DFT results

Q: What does r2SCAN+D3(BJ) give for Al8Sb7As in Fmm2?
A: The calculated band gap is 1.46 eV.

Task: estimate the MACE-MPA-0 (machine-learned potential) result for LiLuNiSi in F-43m (remark: without LO-TO splitting).
Answer: highest zone-center phonon frequency 460 cm-1